triclinic Li$_{2}$InGaS$_{3}$Se (P1) by HSE06 hybrid DFT (remark: doubtful: it includes the strain energy of another functional's geometry) -> energy of mixing from Li2In2S3Se and Li2Ga2S3Se in the C2 structure 1.330 meV/atom